N-covered Ir(100) at a coverage of 6.8 N atoms/nm², starting from the clean surface, 1.18 nm² supercell; r²SCAN+rVV10 (remark: this method missed its lab check on level shifts); work function 5.68 eV; change in work function from the unmodified surface -0.05 eV
palladium monosilicide (space group Pnma, No. 62), free-standing wire, 0.57 nm across and running along [010],, 6 atoms per unit cell, composition Pd3Si3; r2SCAN meta-GGA (remark: this method missed its lab check on elements' work functions; counted from a Fermi level inside its gap); work function 4.73 eV
Al2Sc (space group Fd-3m), free-standing 0.46 nm diameter [110] nanowire, 5 atoms per repeat, as Al3Sc2; RPBE on rescaled r²SCAN geometries (remark: this method missed its lab check on elements' work functions); work function 3.40 eV
Pt-Al compound PtAl (space group P213, No. 198), freestanding 1.22-nm-thick (100)-oriented thin film, 10 atomic planes, top and bottom both Al/Pt-terminated, each 0.92 Å from the next Al/Pt layer inward as cut, ordered overlayer of 4.2 H adatoms per nm² on the upper surface; PBEsol on rescaled r²SCAN geometries (remark: this method missed its lab check on elements' work functions); work function (mean of the top and bottom faces) 4.71 eV
titanium (space group P63/mmc, No. 194), freestanding 0.46-nm-thick (0001)-oriented thin film, 2-layer slab; PBEsol on rescaled r²SCAN geometries (remark: this method missed its lab check on elements' work functions); work function 4.29 eV
Ni-Al compound Ni2Al3 (space group P-3m1, No. 164), free-standing wire, 0.42 nm across and running along [0001],, 5 atoms per unit cell, composition Al3Ni2; r2SCAN meta-GGA (remark: this method missed its lab check on elements' work functions; magnetic here, unlike the bulk, perhaps spuriously); work function 4.12 eV
Co (space group Fm-3m), free-standing 1 nm diameter [100] nanowire, 26 atoms per repeat; GGA-PBEsol (remark: this method missed its lab check on elements' work functions); work function 4.37 eV
NbSi2 (space group P6222), free-standing 1.2 nm thick (10-10) film, 17 atomic layers, both faces Si-terminated and cut 0.66 Å above the next Si layer; RPBE on rescaled r²SCAN geometries (remark: this method missed its lab check on elements' work functions); work function 4.32 eV
Cu-Al compound Cu2Al3 (space group P-3m1, No. 164), freestanding 0.5-nm-thick (0001)-oriented thin film, 5 atomic planes, both surfaces ending in Al 0.95 Å above the adjacent Cu plane as cut; RPBE on rescaled r²SCAN geometries (remark: this method missed its lab check on elements' work functions); work function 4.27 eV
Os-Al compound OsAl (space group Pm-3m, No. 221), free-standing wire, 0.99 nm across and running along [110],, 24 atoms per unit cell, composition Al12Os12; PBEsol on rescaled r²SCAN geometries (remark: this method missed its lab check on elements' work functions; partly reconstructed from the ideal cut); work function 4.49 eV
O-covered Ag(100) at a coverage of 24.1 O atoms/nm², starting from the clean surface, 1.33 nm² supercell; RPBE//r²SCAN+rVV10 (remark: a rebuilt layer, which a real surface needn't reach; r2SCAN+rVV10 missed its lab check on level shifts; the slab may be too thin); work function 5.17 eV; change in work function from the unmodified surface 1.12 eV
S-covered Cu(100) at a coverage of 3.9 S atoms/nm², starting from the clean surface, 1.01 nm² supercell; r²SCAN+rVV10 (remark: this method missed its lab check on level shifts); work function 5.30 eV; change in work function from the unmodified surface 0.71 eV
IrSi (space group Pnma), free-standing 0.81 nm diameter [100] nanowire, 20 atoms per repeat, as Ir10Si10; r2SCAN meta-GGA (remark: this method missed its lab check on elements' work functions; partly reconstructed from the ideal cut; counted from a Fermi level inside its gap); work function 4.84 eV
ZrN(100) slab, initially bare, with O surface coverage of 4.8 atoms per square nanometre, 0.84 nm² supercell; RPBE//r²SCAN+rVV10 (remark: a rebuilt layer, which a real surface needn't reach); work function 3.55 eV; change in work function from the unmodified surface 1.42 eV
Al-Hf compound Al3Hf (space group I4/mmm, No. 139), freestanding 0.7-nm-thick (112)-oriented thin film, D022-type, 3 atomic planes; RPBE on rescaled r²SCAN geometries (remark: this method missed its lab check on elements' work functions); work function 3.92 eV
I-covered Rh(111) at a coverage of 4.0 I atoms/nm², starting from the clean surface, 0.75 nm² supercell; RPBE//r²SCAN+rVV10 (remark: r2SCAN+rVV10 missed its lab check on level shifts; r2SCAN+rVV10's magnetism here may be an artefact); work function 4.16 eV; change in work function from the unmodified surface -0.83 eV